DFT results

* Ta2Ru3Sn2 [R3m]: r²SCAN m_e* 0.34 m_0
* KVO(SO4)2 [P212121]: r²SCAN m_e* 2.80 m_0
* Gd2Mo4O15 [P-1]: r²SCAN m_e* 21.00 m_0
* Na3Sc(BO3)2 [P21/c]: r²SCAN m_e* 0.65 m_0